First-principles data

* amorphous In-Ga-Zn-O (In:Ga:Zn = 4:1:1), In atom (bonded to 5 O; 3.30 Å from the defect) at interstitial H (charge -1; as H on metal; nearest metals Zn at 1.7 Å, In at 1.8 Å, Ga at 2.8 Å, In at 3.3 Å and In at 3.4 Å): DFT-r2SCAN (remark: such values missed their lab check, which had only other elements; a learned potential made the glass; usually not the lowest form at this charge; the sign means little, as η is near 1) ¹¹⁵In NQCC (C_Q) 117 MHz, electric field gradient asymmetry parameter 0.93
* amorphous In-Ga-Zn-O (In:Ga:Zn = 1:2:1), In atom (bonded to 6 O; 3.04 Å from the defect) at interstitial H (charge +1; as a hydroxyl; nearest metals Ga at 2.4 Å, Ga at 2.5 Å, In at 2.6 Å, Ga at 2.7 Å and In at 3.0 Å): DFT-r2SCAN (remark: such values missed their lab check, which had only other elements; a learned potential made the glass) ¹¹⁵In NQCC (C_Q) 412 MHz, electric field gradient asymmetry parameter 0.69